Simulation summary

[transition-state theory on rev-vdW-DF2//r2SCAN+rVV10] TiN(111) capped with a complete F layer in place of the next N layer, reaction Mo(CO)6 → Mo(CO)5* + CO, 0.93 nm² cell, gas at 10 Pa (remark: this method missed its lab check on sticking probabilities; the saddle may be that of another motion): log10(r_net / s⁻¹) per site at 150 °C, competing reactions neglected = -15.2, log10(r_net / s⁻¹) per site at 250 °C, competing reactions neglected = -12.0, log10(r_net / s⁻¹) per site at 350 °C, competing reactions neglected = -9.9, log10(r_net / s⁻¹) per site at 450 °C, competing reactions neglected = -8.3